[DFT (r2SCAN)] TaSi3CGe3 in R3m: energy of formation = 0.21 eV/atom
[RPA@PBEsol] ZrCoNiSi2 in I-4m2 (remark: doubtful: it includes the strain energy of another functional's geometry): energy of formation = -0.71 eV/atom
[hybrid DFT (HSE06)] Ti3CrN4 in Pm-3m: energy of formation = -1.55 eV/atom
[PET-OMAD-S (machine-learned potential)] ZrAgInSn in Pmmm: energy of formation = -0.33 eV/atom
[PET-OMAD-S (machine-learned potential)] Pb2Be2SSe3 in P3m1: energy of formation = -0.48 eV/atom
[hybrid DFT (HSE06)] CdZnAl2In2O8 in Cm: energy of formation = -1.94 eV/atom
[DFT (r2SCAN)] GeSbAs2 in Cm: energy of formation = 0.06 eV/atom
[DFT (r2SCAN)] Sc3Pd2Ni in P4/mmm: energy of formation = -0.78 eV/atom
[DFT (PBEsol)] Ca2IrZn6 in P-3m1: energy of formation = -0.29 eV/atom
[PET-MAD-S 1.6 (machine-learned potential)] Cs2AgRhCl6 in Fm-3m: energy of formation = -1.44 eV/atom
[BEEF-vdW] PbCdSSe in P63mc: energy of formation = -0.52 eV/atom
[DFT (r2SCAN)] NiPt2B3 in C2/m: energy of formation = -0.17 eV/atom